Computed values

KScSn2Br8 (P2/m); r²SCAN+rVV10 shifted to the HSE06 gap; refractive index for 589 nm light polarised parallel to the b-axis: 2.19; refractive index at 589 nm in a direction 37° from the a axis: 2.20; RI at 589 nm (39° from the c axis): 2.28
PS (P2_1/c, monoclinic); r²SCAN+rVV10 shifted to the HSE06 gap; refractive index n at 589 nm for polarisation normal to (100): 2.42; refractive index for 589 nm light polarised parallel to the c-axis: 2.48; refractive index for 589 nm light polarised parallel to the b-axis: 2.77
K2EuSi4O10F (P2_1/m, monoclinic); r²SCAN shifted to the HSE06 gap; refractive index for 589 nm light polarised parallel to the b-axis: 1.49; RI at 589 nm (54° from the c axis): 1.51; refractive index at 589 nm in a direction 31° from the a axis: 1.52
RaBiO3 (C2/m, monoclinic); r²SCAN shifted to the HSE06 gap; RI at 589 nm (6° from the c axis): 1.47; refractive index for 589 nm light polarised parallel to the b-axis: 1.51; principal refractive index at 589 nm (axis close to the bc-plane normal): 1.49
SnGe2Se3 (P2_1/m, monoclinic); r²SCAN+rVV10 shifted to the HSE06 gap; refractive index for 589 nm light polarised parallel to the b-axis: 4.92; RI at 589 nm (17° from the c axis): 3.85; refractive index at 589 nm in a direction 24° from the a axis: 4.05
Fr3(B12H12)Br (R-3m, rhombohedral); r²SCAN shifted to the HSE06 gap; refractive index for 589 nm light polarised normal to the c axis: 1.80; refractive index for 589 nm light polarised parallel to the c-axis: 1.79
C12H20Cl2N2OPt (P-1, triclinic); r²SCAN+rVV10 shifted to the HSE06 gap; RI at 589 nm (39° from the c axis): 1.70; n (λ = 589 nm, E at 14° to b): 1.82; refractive index at 589 nm in a direction 34° from the a axis: 1.88
NbOIBr (C2, monoclinic); r²SCAN+rVV10 shifted to the HSE06 gap; refractive index n at 589 nm for polarisation normal to (100): 2.61; refractive index for 589 nm light polarised parallel to the b-axis: 2.75; refractive index for 589 nm light polarised parallel to the c-axis: 3.59